## amorphous SiO2 surface with Si-CH3 species at an areal density of 4.1 nm⁻², C atom (bonded to 3 H and Al; one of 2 alike) of intact adsorbed AlMe2Cl, adsorption density 0.69 nm⁻²
r²SCAN+rVV10 results
remark: one small patch, and a learned potential made the glass
d_min(C–H): 1.09 Å
longest C–H bond length: 1.10 Å
r(C-Al): 1.95 Å
height along the surface normal, measured from the adsorbate-free slab's topmost heavy atom: 0.7 Å

## Ru(0001) with 1 ML of H in fcc sites, C atom (in C2H7N, which has no bond to the surface; bonded to 3 H and N; one of 2 alike) of reacted Sn(NMe2)4 (split into C6H18N3Sn (on Ru) and C2H7N (with H from the slab, with no bond to the surface)), adsorption density 0.99 nm⁻²
r²SCAN+rVV10 results
remark: other products may be lower
d_min(C–H): 1.09 Å
longest C–H bond length: 1.10 Å
r(C-N): 1.46 Å
height along the surface normal, measured from the adsorbate-free slab's topmost heavy atom: 3.7 Å

## pristine iridium (111) substrate, C atom (in C2H6B; bonded to 3 H and B) of reacted BMe3 (split into C2H6B (on Ir) and CH3 (on Ir)), adsorption density 0.98 nm⁻²
r²SCAN+rVV10 results
remark: other products may be lower
d_min(C–H): 1.09 Å
longest C–H bond length: 1.10 Å
r(C-B): 1.60 Å
height along the surface normal, measured from the adsorbate-free slab's topmost heavy atom: 3.0 Å

## 0.5 ML O(3-fold hollow)/Mo(110)-(2×1), C atom (in CH3; bonded to 3 H, and to 3 Mo of the surface) of reacted InMe3 (split into CH3In (on Mo) and 2 × CH3 (on Mo)), adsorption density 0.89 nm⁻²
r²SCAN+rVV10 results
remark: other products may be lower
d_min(C–H): 1.10 Å
longest C–H bond length: 1.13 Å
distance from C to the nearest surface Mo atom: 2.35 Å
maximum bond length r_max(C–Mo_surf): 2.60 Å
height along the surface normal, measured from the adsorbate-free slab's topmost heavy atom: 0.7 Å

## hydroxyl-terminated α-Al2O3(0001) at a bridging OH coverage of 15.3 nm⁻², C atom (in C3H9Al, which has no bond to the surface; bonded to 3 H and Al; one of 3 alike) of the adsorbed product of the step O-SiMe3* + Al2Me6 → O-Al2Me5* + SiMe4 (earlier: SiMe3(NMe2) binds at O-H and loses NMe2 as HNMe2), adsorption density 0.73 nm⁻²
r²SCAN+rVV10 results
remark: the product may have lower forms
d_min(C–H): 1.09 Å
longest C–H bond length: 1.10 Å
r(C-Al): 1.97 Å
height along the surface normal, measured from the adsorbate-free slab's topmost heavy atom: 3.1 Å

## surface-hydroxylated m-HfO2(-111) (2.3 OH_t and 2.3 OH_br per nm²), C atom (in C7H11HfN; bonded to 3 H and N; one of 2 alike) of the adsorbed product of the step O-H* + O-Hf(C5H5)(NMe2)2* → (O)2Hf(C5H5)(NMe2)* + HNMe2 (earlier: HfCp(NMe2)3 binds at O-H and loses NMe2 as HNMe2), adsorption density 0.76 nm⁻²
r²SCAN+rVV10 results
remark: the product may have lower forms
d_min(C–H): 1.09 Å
longest C–H bond length: 1.10 Å
r(C-N): 1.47 Å
height along the surface normal, measured from the adsorbate-free slab's topmost heavy atom: 1.5 Å

## pristine RuAl(110), C atom (bonded to 2 H and 2 C; C-C 1.48 to 1.52 Å) of intact adsorbed Ru(EtCp)2, adsorption density 1.00 nm⁻²
r²SCAN+rVV10 results
remark: partly dissociated, with a bond stretched by over 18%; at best metastable, as a reacted form is lower
d_min(C–H): 1.10 Å
longest C–H bond length: 1.14 Å
height along the surface normal, measured from the adsorbate-free slab's topmost heavy atom: 2.7 Å

## pristine rhodium (111) substrate, C atom (bonded to 3 H and C) of intact adsorbed BuSH, adsorption density 1.01 nm⁻²
r²SCAN+rVV10 results
remark: at best metastable, as a reacted form is lower
d_min(C–H): 1.09 Å
longest C–H bond length: 1.10 Å
C–C bond length: 1.52 Å
height along the surface normal, measured from the adsorbate-free slab's topmost heavy atom: 3.4 Å

## silicon (100) surface (2×1) whose dimers each carry one hydrogen atom and one OH group, with all the groups on the same side of the row, C atom (in a molecule with no bond to the surface; bonded to 3 H and N; one of 2 alike) of intact adsorbed SiMe3(NMe2), adsorption density 0.85 nm⁻²
r²SCAN+rVV10 results
d_min(C–H): 1.09 Å
longest C–H bond length: 1.10 Å
r(C-N): 1.46 Å
height along the surface normal, measured from the adsorbate-free slab's topmost heavy atom: 2.1 Å